First-principles data

When electrons in Cu2Sb (space group P4/nmm) is calculated with r2SCAN with spin–orbit coupling (remark: The undoped crystal's own electrons and holes change the coefficient by 10 μV/K or more up to 10²¹ per cm³ at 300 K, up to 10²¹ at 600 K and up to 10²¹ at 900 K, and the second set's often at heavier doping and lower temperature too. Those values, of which some even have their sign reversed, hang on the overlap, and on giving electrons and holes the same relaxation time. r2SCAN can close a real gap), the Seebeck coefficient at 300 K (doping 1e+18 per cm³) is 2 μV/K, the Seebeck coefficient at 300 K (doping 1e+19 per cm³) is 2 μV/K, the Seebeck coefficient at 300 K (doping 1e+20 per cm³) is 2 μV/K and the Seebeck coefficient at 300 K (doping 1e+21 per cm³) is 2 μV/K. When holes in SiS2 (space group No. 14) is calculated with HSE06 with spin–orbit coupling, the Seebeck coefficient at 300 K (doping 1e+18 per cm³) is 692 μV/K, the Seebeck coefficient at 300 K (doping 1e+19 per cm³) is 494 μV/K, the Seebeck coefficient at 300 K (doping 1e+20 per cm³) is 301 μV/K and the Seebeck coefficient at 300 K (doping 1e+21 per cm³) is 128 μV/K. We ran r2SCAN with spin–orbit coupling on electrons in Li3VO4·8H2O (space group No. 1) (remark: The electrons are so heavy that they may hop rather than move in bands, which the calculation assumes) and found that its Seebeck coefficient at 300 K (doping 1e+18 per cm³) is -809 μV/K, its Seebeck coefficient at 300 K (doping 1e+19 per cm³) is -610 μV/K, its Seebeck coefficient at 300 K (doping 1e+20 per cm³) is -412 μV/K and its Seebeck coefficient at 300 K (doping 1e+21 per cm³) is -210 μV/K. We ran r2SCAN with spin–orbit coupling on electrons in BiOSe (space group No. 139) (remark: The undoped crystal's own electrons and holes change the coefficient by 10 μV/K or more up to 10¹⁸ per cm³ at 600 K and up to 10¹⁹ at 900 K, and the second set's often at heavier doping and lower temperature too. Those values hang on the gap, and on giving electrons and holes the same relaxation time. r2SCAN usually makes a gap too narrow. HSE06 gives these bands a gap of 0.86 eV) and found that its Seebeck coefficient at 300 K (doping 1e+18 per cm³) is -468 μV/K, its Seebeck coefficient at 300 K (doping 1e+19 per cm³) is -275 μV/K, its Seebeck coefficient at 300 K (doping 1e+20 per cm³) is -109 μV/K and its Seebeck coefficient at 300 K (doping 1e+21 per cm³) is -26 μV/K. We ran r2SCAN with spin–orbit coupling on electrons in HoAs (space group No. 225) (remark: The undoped crystal's own electrons and holes change the coefficient by 10 μV/K or more up to 10²⁰ per cm³ at 300 K, up to 10²¹ at 600 K and up to 10²¹ at 900 K, and the second set's often at heavier doping and lower temperature too. Those values hang on the overlap, and on giving electrons and holes the same relaxation time. r2SCAN can close a real gap. In the DFT code and without spin-orbit coupling, HSE06 gives these bands no gap) and found that its Seebeck coefficient at 300 K (doping 1e+18 per cm³) is -7 μV/K, its Seebeck coefficient at 300 K (doping 1e+19 per cm³) is -7 μV/K, its Seebeck coefficient at 300 K (doping 1e+20 per cm³) is -9 μV/K and its Seebeck coefficient at 300 K (doping 1e+21 per cm³) is -12 μV/K. We ran HSE06 with spin–orbit coupling on holes in ordered HfSe1.5S1.5 (space group No. 6) and found that its Seebeck coefficient at 300 K (doping 1e+18 per cm³) is 474 μV/K, its Seebeck coefficient at 300 K (doping 1e+19 per cm³) is 279 μV/K, its Seebeck coefficient at 300 K (doping 1e+20 per cm³) is 107 μV/K and its Seebeck coefficient at 300 K (doping 1e+21 per cm³) is 20 μV/K. We ran HSE06 with spin–orbit coupling on holes in Ag2GeSiTe4 (space group No. 42) and found that its Seebeck coefficient at 300 K (doping 1e+18 per cm³) is 403 μV/K, its Seebeck coefficient at 300 K (doping 1e+19 per cm³) is 214 μV/K, its Seebeck coefficient at 300 K (doping 1e+20 per cm³) is 87 μV/K and its Seebeck coefficient at 300 K (doping 1e+21 per cm³) is 46 μV/K. When electrons in Sr8P5F (space group No. 82) is calculated with HSE06 with spin–orbit coupling, the Seebeck coefficient at 300 K (doping 1e+18 per cm³) is -364 μV/K, the Seebeck coefficient at 300 K (doping 1e+19 per cm³) is -180 μV/K and the Seebeck coefficient at 300 K (doping 1e+20 per cm³) is -59 μV/K. When electrons in KNaSO4 (space group No. 156) is calculated with r2SCAN with spin–orbit coupling, the Seebeck coefficient at 300 K (doping 1e+18 per cm³) is -417 μV/K, the Seebeck coefficient at 300 K (doping 1e+19 per cm³) is -226 μV/K and the Seebeck coefficient at 300 K (doping 1e+20 per cm³) is -75 μV/K. When holes in LaY2In3Te6 (space group No. 12) is calculated with r2SCAN with spin–orbit coupling (remark: The undoped crystal's own electrons and holes change the coefficient by 10 μV/K or more up to 10¹⁸ per cm³ at 300 K, up to 10¹⁹ at 600 K and up to 10¹⁹ at 900 K, and the second set's often at heavier doping and lower temperature too. Those values hang on the gap, and on giving electrons and holes the same relaxation time. r2SCAN usually makes a gap too narrow. HSE06 gives these bands a gap of 0.28 eV), the Seebeck coefficient at 300 K (doping 1e+18 per cm³) is 231 μV/K, the Seebeck coefficient at 300 K (doping 1e+19 per cm³) is 107 μV/K and the Seebeck coefficient at 300 K (doping 1e+20 per cm³) is 30 μV/K. When electrons in Mg2SnSiP4 (space group I-4) is calculated with r2SCAN with spin–orbit coupling, the Seebeck coefficient at 300 K (doping 1e+18 per cm³) is -497 μV/K, the Seebeck coefficient at 300 K (doping 1e+19 per cm³) is -302 μV/K, the Seebeck coefficient at 300 K (doping 1e+20 per cm³) is -130 μV/K and the Seebeck coefficient at 300 K (doping 1e+21 per cm³) is -47 μV/K. When holes in cubic CsSrCl3 (space group Pm-3m) is calculated with HSE06 with spin–orbit coupling, the Seebeck coefficient at 300 K (doping 1e+18 per cm³) is 744 μV/K, the Seebeck coefficient at 300 K (doping 1e+19 per cm³) is 546 μV/K, the Seebeck coefficient at 300 K (doping 1e+20 per cm³) is 348 μV/K and the Seebeck coefficient at 300 K (doping 1e+21 per cm³) is 157 μV/K. When holes in SiPN3 (space group No. 4) is calculated with r2SCAN with spin–orbit coupling, the Seebeck coefficient at 300 K (doping 1e+18 per cm³) is 664 μV/K, the Seebeck coefficient at 300 K (doping 1e+19 per cm³) is 466 μV/K, the Seebeck coefficient at 300 K (doping 1e+20 per cm³) is 274 μV/K and the Seebeck coefficient at 300 K (doping 1e+21 per cm³) is 115 μV/K. We ran HSE06 with spin–orbit coupling on electrons in La2Si4CN6 (space group No. 62) and found that its Seebeck coefficient at 300 K (doping 1e+18 per cm³) is -541 μV/K, its Seebeck coefficient at 300 K (doping 1e+19 per cm³) is -344 μV/K, its Seebeck coefficient at 300 K (doping 1e+20 per cm³) is -162 μV/K and its Seebeck coefficient at 300 K (doping 1e+21 per cm³) is -41 μV/K. We ran HSE06 with spin–orbit coupling on electrons in Hf2TiNi4Sb4 (space group I-42m) and found that its Seebeck coefficient at 300 K (doping 1e+18 per cm³) is -551 μV/K, its Seebeck coefficient at 300 K (doping 1e+19 per cm³) is -354 μV/K, its Seebeck coefficient at 300 K (doping 1e+20 per cm³) is -168 μV/K and its Seebeck coefficient at 300 K (doping 1e+21 per cm³) is -53 μV/K. We ran HSE06 with spin–orbit coupling on electrons in olivine-type LiScSiO4 and found that its Seebeck coefficient at 300 K (doping 1e+18 per cm³) is -571 μV/K, its Seebeck coefficient at 300 K (doping 1e+19 per cm³) is -375 μV/K, its Seebeck coefficient at 300 K (doping 1e+20 per cm³) is -196 μV/K and its Seebeck coefficient at 300 K (doping 1e+21 per cm³) is -99 μV/K.